{"formula": "CSi", "sg": "Pm-3n", "xc": "r2SCAN+rVV10", "magnetization M [μB per atom]": 0.0}
{"formula": "Sr4PdSe3", "sg": "R-3m", "xc": "r2SCAN+rVV10", "V/N [Å^3/atom]": 30}
{"formula": "Cu4Sb3Y5 (01-14) surface", "sg": "P-3m1", "xc": "r²SCAN", "vacuum work function [eV]": 3.6}
{"formula": "IrSnTi2", "sg": "I4/mmm", "xc": "GGA-PBEsol", "magnetization M [μB per atom]": 0.0}